Calculated properties

Formula	Space group	Theory	Magnetic moment [Bohr magnetons per atom]
NaBaSb	P63/mmc	r²SCAN+rVV10	0.00
RbCdZrF7	Cmcm	DFT (r2SCAN)	0.00
Co4Zn	P3m1	DFT (r2SCAN)	0.00
CaSiN2	I-42d	DFT (r2SCAN)	0.00